{"formula": "Na3HF2(001) surface", "sg": "No. 12", "case": "19.0 Å slab", "xc": "GGA-PBEsol", "remark": "doubtful: it includes the strain energy of another functional's geometry", "surface energy [J m-2]": 0.39}
{"formula": "InGaSb2(010) surface", "sg": "No. 8", "case": "8.5 Å slab", "xc": "GGA-PBEsol", "vacuum work function [eV]": 4.41}